Simulation summary

BaGa4Sr2(011) [No. 71], top layer a half-occupied layer of Ba, then Sr; r2SCAN meta-GGA; E_vac − EF 1.89 eV
ordered AgCd0.5Zn1.5GaS4 [No. 1], N(S), Wyckoff position 1a (0.85, 0.82, 0.74); r2SCAN with HSE06 band edges; ZPL (e⁻ capture at q = 0) 1.93 eV; Franck–Condon shift for electron capture at charge 0 0.17 eV; PL peak position for radiative electron capture by the 0 charge state 1.76 eV; PL band width W(300 K) for electron capture by the 0 state 0.22 eV
ordered MgTe0.2Se0.8(1110) [No. 119], top layer Mg5TeSe4, then Mg5TeSe4; r2SCAN+rVV10; outward relaxation of surface Se atoms relative to the slab center 0.09 Å; outward relaxation of surface Te atoms relative to the slab center 0.33 Å
CsLuCdTe3 [Cmcm], (021) surface, ending in half a plane of Lu over Te; r2SCAN+rVV10; surface energy 0.53 J m-2
hexagonal strontium nickelate(10-12) [No. 194], top layer 2 O, then SrO, from the bulk band edges; r2SCAN+U; CBM depth below vacuum 4.78 eV
AgP2 [P21/c], (10-1) surface, ending in P over P and Ag; r2SCAN meta-GGA; E_vac − EF 5.42 eV
CoFeGe2Sr(101) [No. 119], top layer Ge, then Co and, on the other side, top layer Ge, then Fe; r2SCAN meta-GGA; averaged surface energy E_surf 1.16 J m-2; mean tensile surface stress averaged over in-plane directions 0.2 N/m
K3NS2O6·H2O(001) [No. 2], top layer H, then KO, from the bulk band edges; HSE06 hybrid DFT; ionisation energy 6.88 eV